Computed values

* bare hexagonal La2O3(0001), band of the antisymmetric Mo-O stretch of O bonded to La and Mo (2 modes per cell) at the reacting site after the step MoO2Cl2 → MoO2Cl* + Cl*, simulation cell of 1.2 nm²: rev-vdW-DF2 (remark: the product may have lower forms) average bond length for the stretching mode 1.773 Å
* amorphous In-Ga oxide (In:Ga = 1:2), O atom (bonded to 1 In and 2 Ga; 3.32 Å from the defect) at an O vacancy (charge 0; the missing O was bonded to 3 In and 1 Ga; nearest metals Ga at 1.8 Å, In at 2.0 Å, In at 2.0 Å, In at 2.8 Å and In at 3.6 Å): r2SCAN meta-GGA (remark: not checked against measurements; a learned potential made the glass; with the core hole its sign may differ) O 1s XPS binding energy shift (initial-state approximation) referenced to the mean of all O sites in the defect-free film 0.13 eV, initial-state contribution to the O 1s binding energy shift, referenced to the same atom with no defect present 0.15 eV
* shorted Pt(111)/w-Al0.67Sc0.33N(0001)/W(110) stack, listed bottom/film/top, 8 cation planes thick, ordered alloy with zigzag chains of the rarer cation, fcc Pt and bcc W strained to fit the film, abrupt single-domain model, polarized away from the top interface: spin-polarized r2SCAN+rVV10 on geometries relaxed without spin (remark: the same calculation in HSE06 missed its lab check; an electrode reconstructed) electron Schottky barrier height with polarization pointing away from the interface 1.02 eV, n-type SBH (polarization into the interface) 2.22 eV, E_F − E_V at the interface that the polarisation points away from 2.38 eV, p-type Schottky barrier with polarisation pointing towards the interface 1.18 eV
* InGaZnO4 (amorphous, surface OH: 6.9 nm⁻²), band of the antisymmetric Si-Cl stretch of Cl bonded to Si (3 modes per cell) at the reacting site before the step O-Si(SiCl3)Cl2* + H2O → O-Si(SiCl3)Cl(OH)* + HCl (earlier: Si2Cl6 binds at O-H and loses Cl as HCl; SiCl3 = trichlorosilyl), simulation cell of 1.2 nm²: rev-vdW-DF2 (remark: not checked against measurements; one small patch, and a learned potential made the glass) I_IR per cell (E ⊥ surface) 100 km/mol